DFT results

1. the gas-phase dissociative electron attachment e⁻ + RuO2Br2 → RuOBr2 + O⁻: CCSD(T)//ωB97X-D3(BJ) (remark: not checked against measurements; some of this molecule's thresholds have a large triples correction; a ground state's spin is unsure; spin-contaminated) 0 K thermochemical threshold energy 2.67 eV
2. Ag⁻ formation via the gas-phase ion-pair process Ag(CO) + e → Ag⁻ + CO⁺ + e: CCSD(T)//ωB97X-D3(BJ) (remark: not checked against measurements) 0 K thermochemical threshold energy 12.73 eV
3. gas-phase electron–HfCl₂(NH₃) collision process yielding the HfCl(NH₃)⁺ fragment ion, a neutral Cl atom and 2 free electrons: B2GP-PLYP-D3(BJ)//ωB97X-D3(BJ) (remark: not checked against measurements) 0 K thermochemical threshold energy 10.77 eV
4. gas-phase dissociative electron attachment e⁻ + GaH3(NHMe2) → GaH2(NHMe2) + H⁻: B2GP-PLYP-D3(BJ)//ωB97X-D3(BJ) (remark: not checked against measurements) 0 K thermochemical threshold energy 3.00 eV
5. dissociation of an isolated GaHF₂ molecule into GaF₂ and H⁻ upon capture of a free electron: CCSD(T)//ωB97X-D3(BJ) (remark: not checked against measurements) 0 K thermochemical threshold energy 2.74 eV
6. gas-phase electron-impact dissociative ionization AlH(AsH₃) + e⁻ → H⁺ + Al(AsH₃) + 2e⁻: CCSD(T)//ωB97X-D3(BJ) (remark: not checked against measurements; the neutral has a lower form) 0 K thermochemical threshold energy 16.63 eV
7. gas-phase ion-pair formation e⁻ + GeH2(PMe3) → GeH2⁻ + PMe3⁺ + e⁻: PBE0-D3(BJ)//ωB97X-D3(BJ) (remark: not checked against measurements) 0 K thermochemical threshold energy 8.04 eV
8. gas-phase electron-impact dissociative ionization CHF₂CF₂CH₂F + e⁻ → F⁺ + CHF₂CF₂CH₂ + 2e⁻, parent molecule: 1,1,2,2,3-pentafluoropropane: ωB97M-V//ωB97X-D3(BJ) 0 K thermochemical threshold energy 22.13 eV
9. gas-phase dissociative electron attachment e⁻ + ZnH(OtBu) → Zn(OtBu) + H⁻: B2GP-PLYP-D3(BJ)//ωB97X-D3(BJ) (remark: not checked against measurements) 0 K thermochemical threshold energy 2.85 eV
10. dissociation of an isolated C₂H₅F molecule into CH₃CHF and H⁻ upon capture of a free electron, parent molecule: fluoroethane: CCSD(T)//ωB97X-D3(BJ) (remark: not checked against measurements) 0 K thermochemical threshold energy 3.49 eV
11. gas-phase dissociative ionization e⁻ + Cu(acac)(SMe2) → Cu(SMe2)⁺ + acac + 2 e⁻, acac: acetylacetonato: B2GP-PLYP-D3(BJ)//ωB97X-D3(BJ) (remark: not checked against measurements) 0 K thermochemical threshold energy 9.97 eV
12. the gas-phase dissociative ionization e⁻ + SiHEt → SiEt⁺ + H + 2 e⁻: B2GP-PLYP-D3(BJ)//ωB97X-D3(BJ) (remark: not checked against measurements) 0 K thermochemical threshold energy 9.85 eV
13. dissociation of an isolated TiClBr₃ molecule into TiBr₃ and Cl⁻ upon capture of a free electron: B2GP-PLYP-D3(BJ)//ωB97X-D3(BJ) (remark: not checked against measurements) 0 K thermochemical threshold energy 0.62 eV
14. gas-phase electron–IrOBr₃ collision process yielding the IrBr₃⁺ fragment ion, a neutral O atom and 2 free electrons: r²SCAN-D4//ωB97X-D3(BJ) (remark: not checked against measurements; a ground state's spin is unsure) 0 K thermochemical threshold energy 13.12 eV
15. reaction GaCl(NH₂)(g) + e⁻ → GaCl(g) + NH₂⁻(g): r²SCAN-D4//ωB97X-D3(BJ) (remark: not checked against measurements) 0 K thermochemical threshold energy 0.88 eV
16. gas-phase dissociative ionization e⁻ + SiH2(OtBu) → SiH2 + OtBu⁺ (rearranged) + 2 e⁻: B2GP-PLYP-D3(BJ)//ωB97X-D3(BJ) (remark: not checked against measurements) 0 K thermochemical threshold energy 9.70 eV
17. gas-phase dissociative ionization e⁻ + SMe → CH3 + S⁺ + 2 e⁻, parent molecule: methanethiyl radical: r²SCAN-D4//ωB97X-D3(BJ) (remark: not checked against measurements) 0 K thermochemical threshold energy 13.42 eV
18. dissociative electron capture by gaseous GaClI₂ to give GaI₂⁻ and atomic chlorine: B2GP-PLYP-D3(BJ)//ωB97X-D3(BJ) (remark: not checked against measurements) 0 K thermochemical threshold energy 0.86 eV
19. dissociation of an isolated ZrOF₂ molecule into ZrF₂ and O⁻ upon capture of a free electron: PBE0-D3(BJ)//ωB97X-D3(BJ) (remark: not checked against measurements; a ground state's spin is unsure) 0 K thermochemical threshold energy 5.92 eV
20. gas-phase dissociative ionization e⁻ + ZnEt(NMe2) → ZnEt⁺ + NMe2 + 2 e⁻: r²SCAN-D4//ωB97X-D3(BJ) (remark: not checked against measurements) 0 K thermochemical threshold energy 9.78 eV
21. dissociation of an isolated MoO₂ClI molecule into MoOClI and O⁻ upon capture of a free electron: B2GP-PLYP-D3(BJ)//ωB97X-D3(BJ) (remark: not checked against measurements) 0 K thermochemical threshold energy 5.03 eV
22. dissociative electron capture by gaseous TeOF₄ to give TeF₄⁻ and atomic oxygen: PBE0-D3(BJ)//ωB97X-D3(BJ) (remark: not checked against measurements) 0 K thermochemical threshold energy -0.50 eV
23. gas-phase dissociative ionization e⁻ + SiMe3(SH) → SiMe3⁺ + SH + 2 e⁻: r²SCAN-D4//ωB97X-D3(BJ) (remark: not checked against measurements) 0 K thermochemical threshold energy 10.17 eV
24. gas-phase dissociative electron attachment e⁻ + SnMe3(Me-amd) → SnMe3 + Me-amd⁻, Me-amd: N,N'-dimethylacetamidinato: B2GP-PLYP-D3(BJ)//ωB97X-D3(BJ) (remark: not checked against measurements) 0 K thermochemical threshold energy 1.51 eV
25. gas-phase reaction e + AsCl → As⁺ + Cl + 2e: CCSD(T)//ωB97X-D3(BJ) (remark: not checked against measurements; an atom's spin-orbit lowering may be too small) 0 K thermochemical threshold energy 12.77 eV
26. gas-phase dissociative ionization e⁻ + SeCl(OEt) → SeCl + OEt⁺ (rearranged) + 2 e⁻: CCSD(T)//ωB97X-D3(BJ) (remark: not checked against measurements) 0 K thermochemical threshold energy 8.73 eV
27. the gas-phase dissociative ionization e⁻ + RuF2Cl2 → RuF2Cl⁺ + Cl + 2 e⁻: r²SCAN-D4//ωB97X-D3(BJ) (remark: not checked against measurements; a ground state's spin is unsure) 0 K thermochemical threshold energy 12.38 eV
28. gas-phase dissociative electron attachment e⁻ + Mo(NtBu)2Br2 → Mo(NtBu)2Br + Br⁻: PBE0-D3(BJ)//ωB97X-D3(BJ) (remark: not checked against measurements) 0 K thermochemical threshold energy 0.38 eV
29. the gas-phase dissociative electron attachment e⁻ + AsH2(SMe) → AsH2⁻ + SMe: r²SCAN-D4//ωB97X-D3(BJ) (remark: not checked against measurements) 0 K thermochemical threshold energy 1.20 eV
30. gas-phase ion-pair formation e⁻ + SiF3(OPh) → SiF2(OPh)⁺ + F⁻ + e⁻: ωB97M-V//ωB97X-D3(BJ) (remark: not checked against measurements) 0 K thermochemical threshold energy 11.45 eV
31. gas-phase ion-pair dissociation e⁻ + SiH₂Br₂ → SiHBr₂⁺ + H⁻ + e⁻: ωB97M-V//ωB97X-D3(BJ) (remark: not checked against measurements) 0 K thermochemical threshold energy 10.60 eV
32. the gas-phase dissociative electron attachment e⁻ + RhCp(PMe3) → Rh(PMe3) + Cp⁻: B2GP-PLYP-D3(BJ)//ωB97X-D3(BJ) (remark: not checked against measurements; a ground state's spin is unsure) 0 K thermochemical threshold energy 1.11 eV